K2LiGdH6 in Fm-3m was studied in HSE06, where its theoretical Eg (direct) equals 3.75 eV and its theoretical SOC-corrected band gap equals 3.08 eV.

Cs4La7Th5Ge10Se14 in P1 (metal: Cs, role: anode) was studied in r2SCAN, where its mean discharge potential against cesium with a lower cut-off of 0.05 V equals 0.44 V, its specific capacity Q for Cs at potentials ≥ 0.05 V equals 137 mAh/g and its ΔV/V0 after Cs uptake to a lower cutoff of 0.05 V equals 108 %.